Computed values

At the transition-state theory on rev-vdW-DF2//r²SCAN+rVV10 level, the reaction O-H* + HfCp(NMe2)3 → O-Hf(C5H5)(NMe2)2* + HNMe2 (HfCp(NMe2)3 = (cyclopentadienyl)tris(dimethylamido)hafnium) at a full inhibitor layer of trimethoxy(phenyl)silane (bound by SiPh(OMe)3 + H* → SiC8H11O2* + CH4O; 2.1 per nm²) on amorphous SiO2 with 4.1 OH per nm² (1.45 nm² cell, gas at 10 Pa) (remark: not checked against measurements; an unconfirmed saddle; one patch of a glass that a learned potential made; the slab has a lower form; with estimated vibrations) shows a log10(r_net / s⁻¹) per site at 150 °C, competing reactions neglected of -15.3, a log10(r_net / s⁻¹) per site at 250 °C, competing reactions neglected of -13.7 and a log10(r_net / s⁻¹) per site at 350 °C, competing reactions neglected of -12.5.
According to transition-state theory on ωB97M-V//r²SCAN+rVV10, the reaction SiMe(NMe2)3 → SiMe(NMe2)2* + NMe2* (SiMe(NMe2)3 = tris(dimethylamino)(methyl)silane) on a-Al2O3 slab with 7.2 surface OH per nm² (1.11 nm² supercell, gas pressure 10 Pa) (remark: r2SCAN+rVV10 missed its lab check on sticking probabilities; a lower path may exist; one patch of a glass that a learned potential made; other bonds change too; the slab has a lower form; with estimated vibrations) has a log10(r_net / s⁻¹) per site at 150 °C, competing reactions neglected of -13.2, a log10(r_net / s⁻¹) per site at 250 °C, competing reactions neglected of -11.8, a log10(r_net / s⁻¹) per site at 350 °C, competing reactions neglected of -10.8 and a log10(r_net / s⁻¹) per site at 450 °C, competing reactions neglected of -10.3.
According to transition-state theory on r²SCAN+rVV10, the reaction RuO4 → RuO3* + O* at a full inhibitor layer of methanesulfonic acid (bound by MeSO3H → CH3SO3* + ½ H2; 5.7 per nm²) on Ru (0001), bare (1.57 nm² supercell, gas pressure 10 Pa) (remark: not checked against measurements; each molecule is taken to wait as the bound ion; from a constrained structure, not a true saddle; includes a rearrangement of the surface; the adsorbed precursor is ionized, so this holds only at about one per cell; the inhibitors move aside, over an unknown barrier; the top may be a constrained point on the way into the layer; with estimated vibrations) has a log10(r_net / s⁻¹) per site at 150 °C, competing reactions neglected of -12.7, a log10(r_net / s⁻¹) per site at 250 °C, competing reactions neglected of -8.0 and a log10(r_net / s⁻¹) per site at 350 °C, competing reactions neglected of -4.8.
At the transition-state theory on HSE06-D3(BJ)//r²SCAN+rVV10 level, the reaction N-H* + RuO4 → N-RuO3(OH)* on β-Si3N4(0001) surface terminated with 6.0 Si-H and 6.0 NH groups per nm² (1.50 nm² supercell, gas pressure 10 Pa) (remark: r2SCAN+rVV10 missed its lab check on sticking probabilities; an electron probably moves on adsorption; its electronic state is in doubt; the product can fall back, so it assumes a further step that takes 1 s; with estimated vibrations) shows a log10(r_net / s⁻¹) per site at 150 °C, competing reactions neglected of -25.4, a log10(r_net / s⁻¹) per site at 250 °C, competing reactions neglected of -22.8, a log10(r_net / s⁻¹) per site at 350 °C, competing reactions neglected of -21.0 and a log10(r_net / s⁻¹) per site at 450 °C, competing reactions neglected of -19.7.